{"formula": "cubic CoCu2", "sg": "Fm-3m", "xc": "GGA-PBEsol", "lowest ω_opt(Γ) (< 0 if imaginary) [cm-1]": 176.8}
{"formula": "NaReF6", "sg": "Fm-3m", "xc": "SevenNet-0 (machine-learned potential)", "lowest ω_opt(Γ) (< 0 if imaginary) [cm-1]": 27.94}